At the r²SCAN+U level, the (010) surface of MoB2O6 (Pmn21) shows an ionization energy of 8.1 eV.

According to LAK, Mg11Be12Al3Si23P47 (P1) has a ρ of 2.33 g cm⁻³ and an E_hull (compound itself excluded from the hull) of 88 meV/atom.

At the r²SCAN+rVV10 level, CsSn9Se18 (P-3m1) shows an E_form of -0.5 eV/atom.

According to DFT-HSE06, In2O5Si (Pnnm) has a theoretical band gap Eg of 3.8 eV.